{"formula": "melt-quenched amorphous InGaZnO4 (quench rate 270 K/ps)", "case": "24 Ga atoms, defect-free, quenched sample 7", "xc": "LAK on r2SCAN geometries", "remark": "such values missed their lab check; a learned potential made the glass", "mean size of the quadrupole coupling C_Q of ⁷¹Ga (over all) [MHz]": 17.2, "mean size of the quadrupole coupling C_Q of ⁷¹Ga (over the 18 bonded to 4 O) [MHz]": 18.1, "mean size of the quadrupole coupling C_Q of ⁷¹Ga (over the 6 bonded to 5 O) [MHz]": 14.4}